First-principles data

Calculations on the antipolar o-phase of ZrO2 with space group P 2_1/b 2_1/c 2_1/a (Pbca) (on a (111) polar-phase template at -1% epitaxial strain, each phase in its own minimum-energy orientation) with r2SCAN (remark: not checked against measurements) yield an energy relative to the polar o-phase (Pca2_1) film of -13.4 meV per formula unit.